Formula  Space group  Method  Mean atomic volume [Å^3/atom]
tetragonal ZnIn2SnSb4  I-4, no. 82  r²SCAN+rVV10  32.8
triclinic PbC2O4  P-1, no. 2  r²SCAN+rVV10  12.8
rhombohedral BaHgHf7O16  R3, no. 146  r²SCAN0  12.5
orthorhombic In3VO7  Cmcm, no. 63  r²SCAN+U  12.0
tetragonal Pd4Pt4Cd  I4/mmm, no. 139  DFT-r2SCAN  15.4
CaMg4Sn2  P42/mnm  DFT-r2SCAN  25.3
orthorhombic Sr3CuAu2  Cmcm, no. 63  r²SCAN+rVV10  28.5
monoclinic La3O3Se  C2/m, no. 12  r²SCAN+rVV10  21.1
orthorhombic TiV2O4  Cmmm, no. 65  r²SCAN+rVV10  10.5
SrMn2P2  I4/mmm  r²SCANh  20.4
orthorhombic KV8O14  Pmc2_1, no. 26  DFT-r2SCAN  10.4
monoclinic CoIr2Te6  C2/m, no. 12  DFT-r2SCAN  24.6
rhombohedral Pd12Cu6Sb  R-3, no. 148  DFT-r2SCAN  14.2
hexagonal Ca3PbBr8  P6_3mc, no. 186  HSEsol  35.0
monoclinic LaMoO4  P2_1/c, no. 14  DFT-HSE06  13.3
MoRe2Se4  P1  r²SCAN+rVV10  21.1